DFT results

Formula, Space group, Case, Theory, Remark, Effective mass of electrons [m_e]
Ti₂Si₃C₅, R3m, -, PBEsol, -, 0.70
Mg4As2Se, P-6m2, -, r2SCAN, -, 0.16
PdTe₂ (palladium ditelluride), -, "2D form, -1% in-plane biaxial strain", PBEsol, doubtful, 1.23
BiNbO₄ (bismuth niobate), Cmmm, -, rSCAN, -, 0.60
InGaAlAs3, Cm, +1% uniaxial strain along [001], r2SCAN, -, 0.07
ZrGeO₄ (zirconium germanate), P-4m2, -, PBE, -, 0.26
ScGaAl₂O₆, Cm, same cell size and shape as LuGaAl₂O₆, PBEsol, -, 0.37
Ba3Ti2SnO9, Cmmm, +2.4% uniaxial strain along [100], r2SCAN, -, 2.09
Li₂TaNbO₆, C2, under uniaxial strain of +1% in the [001] direction, PBEsol, -, 1.94
CsCl-type cesium bromide, -, -, WC, -, 0.30
AgAu₃O₂, R-3m, ε_biax = -1.5% in the (0001) plane, revPBE, -, 0.95
La₂LuAlO₆, C2/m, +1.6% axial strain along [001] at fixed cross-section, TPSS, -, 1.05
KCu₂NbSe₄, Ama2, under 1 GPa pressure, PBE, doubtful, 1.41
RbY2CuS4, Cmcm, -, PBE, -, 0.71
Sr₆SiGeO₂, Imm2, -, PBE, doubtful: the gap is so narrow that the bands may be inverted, 0.09
Mo₂SeS₃, -, "2D form, uniaxially strained by -1.2% along a shortest lattice vector", PBE, -, 0.53
Cs2CaV4O12, P4/mmm, -, TPSS, -, 2.32
BaSrHfZrO₆, P2/m, under 6 GPa pressure, PBE, -, 0.51
SnHfO2S, P4/mmm, -, PBEsol, -, 0.12
Bi₄PO₄Br, C2/m, -, PBE, -, 0.18
rhombohedral LaAlO3, R-3c, +3% biaxial strain in the (0001) plane, LDA, -, 1.08
Pb₂HfTiO₆, P4mm, -, PBEsol, doubtful, 0.80
TiF₂Cl₂, Cmmm, "(010) biaxial strain, ε∥ = +1%, ε⊥ = 0", rev-vdW-DF2, doubtful, 1.52
PbSiO₃ (lead metasilicate), Pm-3m, ε_biax = -1.6% in the (111) plane, WC, -, 0.30